DFT results

DFT-PBEsol run on W2Cr in Cmcm finished: density of states within about 0.2 eV of the Fermi energy = 0.549 states/eV per atom
optPBE-vdW run on HfTiSe4 in C2/m, sheet, 1 layer finished: density of states within about 0.2 eV of the Fermi energy = 0.199 states/eV per atom
MS-PBEl run on Ti3B4 (titanium boride) in Immm, (100) face, 4.5 Å thin film finished: density of states within about 0.2 eV of the Fermi energy = 0.679 states/eV per atom
DFT-r2SCAN run on PdNi2Si4 in R-3m, (10-11) surface, 12.6 Å film finished: density of states within about 0.2 eV of the Fermi energy = 0.356 states/eV per atom
rVV10 run on Hf2TaS5Te in Cm finished: density of states within about 0.2 eV of the Fermi energy = 0.356 states/eV per atom
optB86b-vdW run on HfB (hafnium boride) in Cmcm finished: density of states within about 0.2 eV of the Fermi energy = 0.540 states/eV per atom, average vF = 4.193 10⁵ m/s
DFT-HSE06 run on In3Sb2 (indium antimonide) in P-3m1, (10-10) face, 17.0 Å thin film finished: density of states within about 0.2 eV of the Fermi energy = 0.181 states/eV per atom
TM run on Sb5Se8 (001) surface in F-43m, 11.7 Å thin film finished: density of states within about 0.2 eV of the Fermi energy = 0.312 states/eV per atom
r2SCAN-L run on In2AlN2P in Imm2 finished: density of states within about 0.2 eV of the Fermi energy = 0.136 states/eV per atom
DFT-PBEsol run on Hf3PTe3 (010) surface in P2_1/m, 9.6 Å thin film finished: density of states within about 0.2 eV of the Fermi energy = 0.461 states/eV per atom
DFT-r2SCAN run on Ta-Rh compound Ta8Rh, (110) surface slab, t ≈ 14 Å, outermost Ta atoms replaced with Mo finished: density of states within about 0.2 eV of the Fermi energy = 1.011 states/eV per atom
EV93 run on Nb-Ni-Al compound NbNi2Al5 in I4/mmm, (100) face, 7.9 Å thin film finished: density of states within about 0.2 eV of the Fermi energy = 0.362 states/eV per atom